## polar orthorhombic (Pca21) ZrO2, (101) film at +2% biaxial strain, uniform polarization reversal with oxygen crossing the cation planes, through Pbcm
PBEsol results
remark: not checked against measurements
polarization switching barrier: 165.7 meV per formula unit
spontaneous polarisation along c, taken as half the switched charge: 69.9 μC cm⁻²

## polar orthorhombic (Pca21) ZrO2 with Mg on 3.12% of the cation sites, compensating vacancies on 1.56% of the O sites and uncompensated vacancies on 1.56% of the O sites, stress-free, one quasi-random Zr31MgO62 cell, uniform polarization reversal through the tetragonal structure
HSE06 on r2SCAN+rVV10 geometries results
remark: not checked against measurements
polarization switching barrier: 37.0 meV per formula unit

## wurtzite-structure AlN containing 8.33 at.% strontium and 8.33 at.% silicon relative to total cations, stress-free, one quasi-random Al40Sr4Si4N48 cell, lowest unconstrained path found for polarization reversal in 48 formula units
r2SCAN results
remark: not checked against measurements
polarization switching barrier: 77.0 meV per formula unit

## orthorhombic (oIII, Pca2_1) ZrO2 with 3.12% of its oxygen sites left vacant without charge compensation, (111) film at +2% biaxial strain, Zr32O62 cell, uniform polarization reversal with the polar and spacer layers swapping roles
r2SCAN+rVV10 results
remark: not checked against measurements
polarization switching barrier: 31.1 meV per formula unit
reaction energy of polarization switching, E_final − E_initial, without dopant rearrangement: 14.2 meV per formula unit
spontaneous polarisation along c, taken as half the switched charge: 48.8 μC cm⁻²
projection of the spontaneous electric polarisation onto the film normal: 27.8 μC cm⁻²

## polar orthorhombic (Pca21) HfO2 with Y on 6.25% of the cation sites and Ta on 6.25% of the cation sites, (001) film at +2% biaxial strain, one quasi-random Hf28Y2Ta2O64 cell, uniform polarization reversal with oxygen crossing the cation planes, through Pbcm
LDA results
remark: not checked against measurements
polarization switching barrier: 155.3 meV per formula unit
reaction energy of polarization switching, E_final − E_initial, without dopant rearrangement: 0.0 meV per formula unit
spontaneous polarisation along c, taken as half the switched charge: 68.8 μC cm⁻²

## polar orthorhombic (Pca21) ZrO2 with La on 6.25% of the cation sites and compensating vacancies on 1.56% of the O sites, (111) film at -2% biaxial strain, one quasi-random Zr30La2O63 cell, lowest unconstrained path found for polarization reversal in 32 formula units
r2SCAN results
remark: not checked against measurements
polarization switching barrier: 29.4 meV per formula unit

## HfO2:Y (Pca2₁, 6.25% cation-site substitution, 1.56% of O sites vacant for charge balance), (001) film at 0% biaxial strain, one quasi-random Hf30Y2O63 cell, lowest unconstrained path found for polarization reversal in 32 formula units
r2SCAN+rVV10 results
remark: not checked against measurements; the path passes a structure below both polar states
polarization switching barrier: 34.4 meV per formula unit

## ZrO2:Ga (Pca2₁, 6.25% cation-site substitution, 1.56% of O sites vacant for charge balance), (001) film at -2% biaxial strain, one quasi-random Zr30Ga2O63 cell, uniform polarization reversal through the tetragonal structure
PBEsol results
remark: not checked against measurements
polarization switching barrier: 43.4 meV per formula unit
reaction energy of polarization switching, E_final − E_initial, without dopant rearrangement: 37.9 meV per formula unit
spontaneous polarisation along c, taken as half the switched charge: 51.9 μC cm⁻²

## wurtzite-structure AlN containing 8.33 at.% calcium and 8.33 at.% titanium relative to total cations, (0001) film at -2% biaxial strain, one quasi-random Al40Ca4Ti4N48 cell, lowest unconstrained path found for polarization reversal in 48 formula units
HSE06 on r2SCAN+rVV10 geometries results
remark: not checked against measurements
polarization switching barrier: 84.1 meV per formula unit

## polar orthorhombic (Pca21) Hf0.5Zr0.5O2 with Ta on 12.5% of the cation sites and N on 6.25% of the anion sites, stress-free, one quasi-random Hf14Zr14Ta4O60N4 cell, uniform polarization reversal through the tetragonal structure
r2SCAN+rVV10 results
remark: not checked against measurements; the tetragonal structure is distorted
polarization switching barrier: 68.5 meV per formula unit
reaction energy of polarization switching, E_final − E_initial, without dopant rearrangement: -0.1 meV per formula unit
spontaneous polarisation along c, taken as half the switched charge: 54.4 μC cm⁻²

## polar Pca2₁ phase of Hf0.5Zr0.5O2 with 12.5 cat.% Ce, (111) film at 0% biaxial strain, one quasi-random Hf14Zr14Ce4O64 cell, uniform polarization reversal with oxygen crossing the cation planes, through Pbcm
HSE06 on r2SCAN+rVV10 geometries results
remark: not checked against measurements
polarization switching barrier: 177.9 meV per formula unit

## Hf0.5Zr0.5O2:Be (Pca2₁, 3.12% cation-site substitution, 1.56% of O sites vacant for charge balance), (111) film at -2% biaxial strain, one quasi-random Zr16Hf15BeO63 cell, uniform polarization reversal with the polar and spacer layers swapping roles
HSE06 on r2SCAN+rVV10 geometries results
remark: not checked against measurements
polarization switching barrier: 28.7 meV per formula unit

## polar orthorhombic (Pca21) HfO2 with La on 3.12% of the cation sites and P on 3.12% of the cation sites, stress-free, one quasi-random Hf30LaPO64 cell, uniform polarization reversal with oxygen crossing the cation planes, through Pbcm
HSE06 on r2SCAN+rVV10 geometries results
remark: not checked against measurements
polarization switching barrier: 194.2 meV per formula unit

## AlN (wurtzite, overall cation-site occupancy: Mg 25%, Hf 25%, dopants in full columns along c), stress-free, Al24Mg12Hf12N48 cell, lowest unconstrained path found for polarization reversal in 48 formula units
r2SCAN+rVV10 results
remark: not checked against measurements
polarization switching barrier: 43.6 meV per formula unit

## orthorhombic (oIII, Pca2_1) Hf0.5Zr0.5O2 with 3.12% of its oxygen sites left vacant without charge compensation, (111) film at 0% biaxial strain, one quasi-random Hf16Zr16O62 cell, uniform polarization reversal with oxygen crossing the cation planes, through Pbcm
r2SCAN results
remark: not checked against measurements
polarization switching barrier: 149.3 meV per formula unit
reaction energy of polarization switching, E_final − E_initial, without dopant rearrangement: 0.8 meV per formula unit
spontaneous polarisation along c, taken as half the switched charge: 66.9 μC cm⁻²

## polar orthorhombic (Pca21) HfO2 with Sc on 12.5% of the cation sites and Mo on 6.25% of the cation sites, stress-free, one quasi-random Hf26Sc4Mo2O64 cell, uniform polarization reversal with the polar and spacer layers swapping roles
HSE06 on r2SCAN+rVV10 geometries results
remark: not checked against measurements; may be too low, as this method's own top may lie elsewhere; another path to the same state is lower
polarization switching barrier: 13.6 meV per formula unit